DFT results

## t-zirconia, (100)-oriented surface, 9.0-Å-thick slab
GGA-PBE results
remark: doubtful: it includes the strain energy of another functional's geometry
surface energy: 1.29 J/m2
lab value: ZrO2 (tetragonal, P42/nmc): mean surface energy = 0.9 J/m² (nanostructure, surface enthalpy, nanocrystalline samples, area from XRD crystallite size, oxide melt solution calorimetry)

## Ti3Pt3Ge2Si (space group I-4m2), (100) surface, 8.4 Å film
GGA-PBEsol results
electron affinity: 4.27 eV

## ordered In0.5Ga0.5Se (space group P2/m)
TPSS results
remark: doubtful: it includes the strain energy of another functional's geometry
formation energy: -0.42 eV/atom

## Si2N2O (space group Cmc21), Sb substituting for Si, 1 in 12
DFT-LDA results
net spin moment of the cell: 1 μB
largest spin moment on one atom: 0.197 μB